unsupported (111) nanosheet comprising 5 cationic layers of orthorhombic Pca21-HfO₂, polar axis: c, surface substitution: one O by 2 F, substitutions per face: 4, cell area: 45 Å² by r2SCAN+rVV10 (remark: not checked against measurements) -> average metal–oxygen bond distance for O bonded to 3 cations at the positively poled surface 2.05 Å, ⟨q_Bader⟩ of O_3c at the positive polar surface -1.25 e, average metal–oxygen bond distance for O bonded to 4 cations at the positively poled surface 2.19 Å, ⟨q_Bader⟩ of O_4c at the positive polar surface -1.33 e
unsupported (100) nanosheet comprising 4 cationic layers of orthorhombic Pca21-Hf₀.₅Zr₀.₅O₂, [001] polar axis, Hf and Zr on alternating atomic planes, H₂O adsorbed on both surfaces at 2 per 26 Å² each by r2SCAN+rVV10 (remark: not checked against measurements) -> average metal–oxygen bond distance for O bonded to 3 cations at the positively poled surface 2.13 Å, ⟨q_Bader⟩ of O_3c at the positive polar surface -1.33 e, mean metal–OH distance for OH bonded to 1 metal atom at the positive polar face 2.08 Å, average Bader charge qB of OH attached to 1 cation on the positively polarised face -0.70 e, mean bond length ⟨d⟩ between OH and its 2 cation neighbours on the face with positive bound charge 2.15 Å, mean Bader charge of μ_2-OH on the face at the positive end of the polarization -0.67 e
T-phase (P42/nmc) ZrO₂ (101) film with 4 layers of metal ions and vacuum on both sides, indexed with a = 3.6 Å, b = 3.6 Å, c = 5.2 Å, no adsorbates by r2SCAN+rVV10 (remark: not checked against measurements) -> mean surface M–(μ_3-O) bond distance 2.24 Å, average Bader charge on surface O atoms bonded to 3 cations -1.34 e, mean surface M–(μ_4-O) bond distance 2.21 Å, average Bader charge on surface O atoms bonded to 4 cations -1.34 e